First-principles data

At the HSE level, Br₄GdNa (P1̄, no. 2) shows a calculated energy band gap of 4.52 eV.
According to r²SCAN, AuCu₂Sc (Pmmn, no. 59) has a D(E_F) of 0.43 per eV per atom.
At the r²SCAN level, ordered CuGeAs₀.₅P₁.₅ (C2, no. 5) (remark: metallic, and in good metals electrons carry most of the heat) shows a B/G of 3.42, a longitudinal elastic wave velocity (v_l) of 5.06 km/s, a shear wave velocity of 2.32 km/s, an average speed of sound of 2.61 km/s, a Debye temperature θ_D of 291 K and a theoretical minimum κ_L of 0.75 W m-1 K-1.
According to r²SCAN, Al₂LaZn₂ (P4/nmm, no. 129) has a lightness (L*) of 81, an a* of 1, a colour coordinate b* of 0.00 and a chroma C* of 1.
According to r²SCAN, Al₃Y₂Zn₂ (Cmcm, no. 63) has a V_zz at the Zn nucleus of -3.16 ×10²¹ V/m², an EFG asymmetry (Zn) of 0.46, a magnitude of e²qQ/h at the Zn site of 9.31 MHz and a frequency of the uppermost Zn NQR line of 2.69 MHz.
At the r2SCAN+rVV10 level, CsEuS₂ (P6₃/mmc, no. 194) shows an avg. Bader vol. (Cs) of 36.5 Å^3, an avg. Bader vol. (Eu) of 18.2 Å^3 and an avg. Bader vol. (S) of 33.1 Å^3.
At the r2SCAN+U+rVV10 level, Cl₆K₂LiMn (P3̄m1, no. 164) shows a K 3p orbital occupancy per atom of 6.0, a band center ε_3p − E_F of occupied K states of -12.62 eV, a Mn 3d orbital occupancy per atom of 5.1, a band center ε_3d − E_F of occupied Mn states of -4.05 eV, a Cl 3p orbital occupancy per atom of 5.6 and a band center ε_3p − E_F of occupied Cl states of -2.52 eV.
At the r²SCAN level, C₂CoZr₄ (Cmcm, no. 63) shows a shear modulus G of 99.0 GPa, an elastic modulus of 246 GPa, a Poisson ratio of 0.24, a D_calc of 6.76 g cm⁻³, a K of 160 GPa and a universal anisotropy index A^U of 0.07.
At the r2SCAN+rVV10 level, C₁₂H₈Ag₂N₄ (C2/c, no. 15) shows a m*_h (5° off [101]) of 2.2 mₑ, a b-axis hole effective mass of 3.1 mₑ and a m*_h (7° off [101̄]) of 5.0 mₑ.
At the r²SCAN level, Bi₃CuO₆ (P2/m, no. 10) shows an average Bader charge of Bi of 1.95 e, an average Bader charge of Cu of 1.23 e and an average Bader charge of O of -1.18 e.
At the r²SCAN level, Fe₄Ta (I4/m, no. 87) shows an average Bader charge of Ta of 0.81 e and an average Bader charge of Fe of -0.20 e.
According to r2SCAN shifted to the HSE06 gap, Ga₅O₁₂Sc₃ (Ia3̄d, no. 230) has an energy at which direct absorption first reaches 10 per micrometre of 6.18 eV, an optical absorption coefficient for vertical transitions at a wavelength of 589 nm of 0.00 per μm and a η_max of an ideal 0.5 μm thick solar cell (direct transitions only) of 0.0 %.